DFT results

crystal; case; theory; remark; infrared intensity per cell for polarization perpendicular to the surface [km/mol]
low-cristobalite SiO2(101) (single-silanol coverage: 4.9 nm⁻²); band of the O-H stretch of hydrogen-bonded OH bonded to Si (one mode per cell) at the reacting site after the step O-SiMe3* + InMe3 → O-InMe2* + SiMe4 (earlier: SiMe3(NMe2) binds at O-H and loses NMe2 as HNMe2), 1.6 nm² cell; rev-vdW-DF2; "not checked against measurements; the product may have lower forms"; 6.3